Computed values

- tetragonal Ti2CoRh (space group No. 123): r²SCAN ρ × λ (worst axis) 26.9 ×10⁻¹⁶ Ω m²
- tetragonal Zr3NbRh2 (space group No. 123): r²SCAN ρ × λ (worst axis) 28.3 ×10⁻¹⁶ Ω m²
- orthorhombic Zr5Ti (space group No. 38): r²SCAN ρ × λ (worst axis) 25.3 ×10⁻¹⁶ Ω m²
- monoclinic CuNiSe4 (space group No. 14): r²SCAN ρ × λ (worst axis) 27.2 ×10⁻¹⁶ Ω m²